First-principles data

harmonic transition-state theory on r2SCAN+rVV10//rev-vdW-DF2 gives the reaction SiI* → I* + Si* on Si-terminated TiSi(210) (axes b < c < a) (remark: the same calculation in rev-vdW-DF2 missed its lab check on barriers) a log10 of the forward rate constant in s⁻¹ (200 °C) of 10.7, a log10 of the forward rate constant in s⁻¹ (300 °C) of 11.0, a log10 of the forward rate constant in s⁻¹ (400 °C) of 11.2 and a log10 of the backward rate constant in s⁻¹ (300 °C, per site at unit coverages) of 8.5.
harmonic transition-state theory on RPBE//rev-vdW-DF2 gives SiH2OH* dissociation into SiH2* and OH* on W(110) a log10 of the forward rate constant in s⁻¹ (200 °C) of 3.5, a log10 of the forward rate constant in s⁻¹ (300 °C) of 5.0, a log10 of the forward rate constant in s⁻¹ (400 °C) of 6.1 and a log10 of the backward rate constant in s⁻¹ (300 °C, per site at unit coverages) of 5.4.
harmonic transition-state theory on optB88-vdW//rev-vdW-DF2 gives Ti(CH3CH(CH2)CH3)Br3* + H* → TiBr3* + CH3CH(CH3)CH3* on the Al-terminated Al3Ti(110) surface (remark: the same calculation in rev-vdW-DF2 missed its lab check on barriers) a log10 of the forward rate constant in s⁻¹ (200 °C, per site at unit coverages) of 5.1, a log10 of the forward rate constant in s⁻¹ (300 °C, per site at unit coverages) of 6.6 and a log10 of the forward rate constant in s⁻¹ (400 °C, per site at unit coverages) of 7.7.
harmonic transition-state theory on RPBE//rev-vdW-DF2 predicts that the reaction CH3* + O* → CH2* + OH* on Mo(111) has a log10 of the forward rate constant in s⁻¹ (200 °C, per site at unit coverages) of 3.5, a log10 of the forward rate constant in s⁻¹ (300 °C, per site at unit coverages) of 5.1, a log10 of the forward rate constant in s⁻¹ (400 °C, per site at unit coverages) of 6.2 and a log10 of the backward rate constant in s⁻¹ (300 °C, per site at unit coverages) of 7.7.
harmonic transition-state theory on RPBE//rev-vdW-DF2 predicts that the elementary step cyclo[C(CHCH2)CHCHCHCH]* + O* -> cyclo[C(CHCH)CHCHCHCH]* + OH* on the Rh(211) surface has a log10 of the forward rate constant in s⁻¹ (200 °C, per site at unit coverages) of -1.6, a log10 of the forward rate constant in s⁻¹ (300 °C, per site at unit coverages) of 0.9, a log10 of the forward rate constant in s⁻¹ (400 °C, per site at unit coverages) of 2.6 and a log10 of the backward rate constant in s⁻¹ (300 °C, per site at unit coverages) of 4.4.
harmonic transition-state theory on r2SCAN+rVV10//rev-vdW-DF2 gives the reaction SiCl* → Cl* + Si* on Mo/Si-terminated tetragonal MoSi2(110) (remark: the same calculation in rev-vdW-DF2 missed its lab check on barriers; an earlier saddle may be higher) a log10 of the forward rate constant in s⁻¹ (200 °C) of 10.4, a log10 of the forward rate constant in s⁻¹ (300 °C) of 10.7, a log10 of the forward rate constant in s⁻¹ (400 °C) of 11.0 and a log10 of the backward rate constant in s⁻¹ (300 °C, per site at unit coverages) of 7.9.
harmonic transition-state theory on r2SCAN+rVV10//rev-vdW-DF2 predicts that the reaction SiIN(CH3)2* → N(CH3)2* + SiI* on Si-terminated C54-TiSi2(111) (remark: the same calculation in rev-vdW-DF2 missed its lab check on barriers) has a log10 of the forward rate constant in s⁻¹ (200 °C) of 6.5, a log10 of the forward rate constant in s⁻¹ (300 °C) of 7.6 and a log10 of the forward rate constant in s⁻¹ (400 °C) of 8.3.
harmonic transition-state theory on optB88-vdW//rev-vdW-DF2 gives the surface reaction cyclo[C(CH2CH3)CHCH(O)CHCH](ads) → cyclo[C(CHCH3)CHCH(O)CHCH](ads) + H(ads) on Ru(10-11) (remark: the same calculation in rev-vdW-DF2 missed its lab check on barriers) a log10 of the forward rate constant in s⁻¹ (200 °C) of 11.5, a log10 of the forward rate constant in s⁻¹ (300 °C) of 11.7, a log10 of the forward rate constant in s⁻¹ (400 °C) of 11.9 and a log10 of the backward rate constant in s⁻¹ (300 °C, per site at unit coverages) of 6.9.
harmonic transition-state theory on r2SCAN+rVV10//rev-vdW-DF2 gives the surface reaction CH3CH2C(O)CHCHCHCH* + O* ⟶ CH3CHC(O)CHCHCHCH* + OH* on the Ir(111) slab (remark: the same calculation in rev-vdW-DF2 missed its lab check on barriers; the barrier may be too low, as DFT didn't follow the whole path) a log10 of the forward rate constant in s⁻¹ (200 °C, per site at unit coverages) of 4.4, a log10 of the forward rate constant in s⁻¹ (300 °C, per site at unit coverages) of 5.8, a log10 of the forward rate constant in s⁻¹ (400 °C, per site at unit coverages) of 6.8 and a log10 of the backward rate constant in s⁻¹ (300 °C, per site at unit coverages) of 4.0.
harmonic transition-state theory on r2SCAN+rVV10//rev-vdW-DF2 predicts that the reaction CH3CH(CH3)NC(CH3)NC(CH2)CH3* → CH3CH(CH3)NC(CH3)N* + CH3CCH2* on Al-terminated θ-CuAl2(001) (remark: the same calculation in rev-vdW-DF2 missed its lab check on barriers) has a log10 of the forward rate constant in s⁻¹ (200 °C) of 3.4, a log10 of the forward rate constant in s⁻¹ (300 °C) of 5.3, a log10 of the forward rate constant in s⁻¹ (400 °C) of 6.6 and a log10 of the backward rate constant in s⁻¹ (300 °C, per site at unit coverages) of -7.6.
harmonic transition-state theory on rev-vdW-DF2 predicts that CHCHCHC(C)C* dissociation into CHCHCH* and CCC* on the Ni/Si-terminated NiSi(111) surface (remark: this method missed its lab check on barriers) has a log10 of the forward rate constant in s⁻¹ (200 °C) of 4.4, a log10 of the forward rate constant in s⁻¹ (300 °C) of 6.0, a log10 of the forward rate constant in s⁻¹ (400 °C) of 7.1 and a log10 of the backward rate constant in s⁻¹ (300 °C, per site at unit coverages) of 0.7.
harmonic transition-state theory on RPBE//rev-vdW-DF2 gives the reaction Ta(NH3)Cp(CO)* → TaCp(CO)* + NH3* on N-terminated ε-TaN(10-11) (remark: the barrier may be far too high, as the path may not begin at the reactant's lowest pose) a log10 of the forward rate constant in s⁻¹ (200 °C) of 13.0, a log10 of the forward rate constant in s⁻¹ (300 °C) of 13.1, a log10 of the forward rate constant in s⁻¹ (400 °C) of 13.1 and a log10 of the backward rate constant in s⁻¹ (300 °C, per site at unit coverages) of -0.8.
harmonic transition-state theory on r2SCAN+rVV10//rev-vdW-DF2 gives the elementary step Al(CH3)2* + TaI5* → Al(CH3)2I* + TaI4* on Al-terminated Al3Ta(110) (remark: the same calculation in rev-vdW-DF2 missed its lab check on barriers; a lower minimum lies just before the saddle; further bonds break past the saddle) a log10 of the forward rate constant in s⁻¹ (200 °C, per site at unit coverages) of 13.0, a log10 of the forward rate constant in s⁻¹ (300 °C, per site at unit coverages) of 13.1 and a log10 of the forward rate constant in s⁻¹ (400 °C, per site at unit coverages) of 13.1.
harmonic transition-state theory on optB88-vdW//rev-vdW-DF2 predicts that the reaction Ti(N(CH3)2)2(NH2)Cl2* → Ti(N(CH3)2)2Cl2* + NH2* on N/Ti-terminated TiN(100) (remark: the same calculation in rev-vdW-DF2 missed its lab check on barriers) has a log10 of the forward rate constant in s⁻¹ (200 °C) of 1.1, a log10 of the forward rate constant in s⁻¹ (300 °C) of 3.2, a log10 of the forward rate constant in s⁻¹ (400 °C) of 4.7 and a log10 of the backward rate constant in s⁻¹ (300 °C, per site at unit coverages) of 5.4.
harmonic transition-state theory on RPBE//rev-vdW-DF2 gives splitting of chemisorbed CH3NC(CH2)NCH3 into adsorbed CH3NC(CH2)NCH2 and a hydrogen adatom on Si-terminated NiSi2(111) (remark: the barrier may be too low, as DFT didn't follow the whole path) a log10 of the forward rate constant in s⁻¹ (200 °C) of 2.0, a log10 of the forward rate constant in s⁻¹ (300 °C) of 4.0, a log10 of the forward rate constant in s⁻¹ (400 °C) of 5.4 and a log10 of the backward rate constant in s⁻¹ (300 °C, per site at unit coverages) of 6.6.
harmonic transition-state theory on r2SCAN+rVV10//rev-vdW-DF2 gives SiFCH3* → CH3* + SiF* over the Si-terminated (011) facet of PtSi (b < a < c) (remark: the same calculation in rev-vdW-DF2 missed its lab check on barriers) a log10 of the forward rate constant in s⁻¹ (200 °C) of 1.2, a log10 of the forward rate constant in s⁻¹ (300 °C) of 3.2, a log10 of the forward rate constant in s⁻¹ (400 °C) of 4.6 and a log10 of the backward rate constant in s⁻¹ (300 °C, per site at unit coverages) of -1.1.
harmonic transition-state theory on r2SCAN+rVV10//rev-vdW-DF2 predicts that the reaction AlH(Me-amd)* → Al(Me-amd)* + H* on Al/Sc-terminated Al3Sc(111) (Me-amd: N,N'-dimethylacetamidinate) (remark: the same calculation in rev-vdW-DF2 missed its lab check on barriers) has a log10 of the forward rate constant in s⁻¹ (200 °C) of 7.5, a log10 of the forward rate constant in s⁻¹ (300 °C) of 8.6, a log10 of the forward rate constant in s⁻¹ (400 °C) of 9.3 and a log10 of the backward rate constant in s⁻¹ (300 °C, per site at unit coverages) of 9.4.
harmonic transition-state theory on RPBE//rev-vdW-DF2 gives the reaction dmap* + N2H4* → Hdmap* + NH2NH* on Cu(111) (Hdmap: 1-dimethylamino-2-propanol, dmap: 1-dimethylamino-2-propoxide) a log10 of the forward rate constant in s⁻¹ (200 °C, per site at unit coverages) of 7.1, a log10 of the forward rate constant in s⁻¹ (300 °C, per site at unit coverages) of 8.0, a log10 of the forward rate constant in s⁻¹ (400 °C, per site at unit coverages) of 8.6 and a log10 of the backward rate constant in s⁻¹ (300 °C, per site at unit coverages) of 10.7.
harmonic transition-state theory on r2SCAN+rVV10//rev-vdW-DF2 predicts that the reaction Co(cyclo[C(CHCH3)CHCHCHCH])(EtCp)* → Co(EtCp)* + cyclo[C(CHCH3)CHCHCHCH]* on Si-terminated CoSi2(111) (remark: the same calculation in rev-vdW-DF2 missed its lab check on barriers; the saddle is mainly another motion than the bond's breaking) has a log10 of the forward rate constant in s⁻¹ (200 °C) of -5.2, a log10 of the forward rate constant in s⁻¹ (300 °C) of -2.0, a log10 of the forward rate constant in s⁻¹ (400 °C) of 0.3 and a log10 of the backward rate constant in s⁻¹ (300 °C, per site at unit coverages) of -16.9.
harmonic transition-state theory on r2SCAN+rVV10//rev-vdW-DF2 gives Al(Me-amd)(CH3)2* → Al(CH3)2* + Me-amd* on Al/Ni-terminated NiAl(110) (Me-amd: N,N'-dimethylacetamidinate) (remark: the same calculation in rev-vdW-DF2 missed its lab check on barriers) a log10 of the forward rate constant in s⁻¹ (200 °C) of 10.5, a log10 of the forward rate constant in s⁻¹ (300 °C) of 11.0, a log10 of the forward rate constant in s⁻¹ (400 °C) of 11.4, a log10 of the backward rate constant in s⁻¹ (300 °C, per site at unit coverages) of 9.8 and a log10 of the reaction probability per collision from the gas (300 °C) of 0.0.
harmonic transition-state theory on RPBE//rev-vdW-DF2 predicts that the reaction Ta(Cp)* → Ta* + (Cp)* on Si-terminated TaSi2(10-12) (remark: the saddle has no imaginary mode on a rigid slab; DFT didn't follow the whole path) has a log10 of the forward rate constant in s⁻¹ (200 °C) of -15.2, a log10 of the forward rate constant in s⁻¹ (300 °C) of -10.2 and a log10 of the forward rate constant in s⁻¹ (400 °C) of -6.7.
harmonic transition-state theory on RPBE//rev-vdW-DF2 gives Nb–Cl bond scission of NbCl* to Nb* + Cl* over the Si termination of NbSi2(10-12) a log10 of the forward rate constant in s⁻¹ (200 °C) of -2.5, a log10 of the forward rate constant in s⁻¹ (300 °C) of 0.1 and a log10 of the forward rate constant in s⁻¹ (400 °C) of 1.9.
harmonic transition-state theory on RPBE//rev-vdW-DF2 predicts that the surface reaction CH3N(C)CHCH2_ads → CH3N(C)CHCH_ads + H_ads on CoAl(110), Al/Co termination (remark: the program warned about an electronic state) has a log10 of the forward rate constant in s⁻¹ (200 °C) of 4.2, a log10 of the forward rate constant in s⁻¹ (300 °C) of 5.7, a log10 of the forward rate constant in s⁻¹ (400 °C) of 6.7 and a log10 of the backward rate constant in s⁻¹ (300 °C, per site at unit coverages) of 0.0.
harmonic transition-state theory on optB88-vdW//rev-vdW-DF2 gives dissociation of adsorbed SiBrCl3 into SiBrCl2* and Cl* on Si-terminated t-WSi2(112) (tetragonal) (remark: the same calculation in rev-vdW-DF2 missed its lab check on barriers; a lower path, on which other bonds change too, may exist) a log10 of the forward rate constant in s⁻¹ (200 °C) of 5.9, a log10 of the forward rate constant in s⁻¹ (300 °C) of 7.3, a log10 of the forward rate constant in s⁻¹ (400 °C) of 8.2, a log10 of the backward rate constant in s⁻¹ (300 °C, per site at unit coverages) of -6.4 and a log10 of the reaction probability per collision from the gas (300 °C) of -4.8.